Calculated properties

We ran DFT-r2SCAN on Cu6ZnSn in P-6m2 and found that its Cu 3d projected DOS at the Fermi level (states/eV per Cu atom) is 0.097, its Zn 3d projected DOS at the Fermi level (states/eV per Zn atom) is 0.006, its Sn 5s projected DOS at the Fermi level (states/eV per Sn atom) is 0.077 and its Sn 5p projected DOS at the Fermi level (states/eV per Sn atom) is 0.40.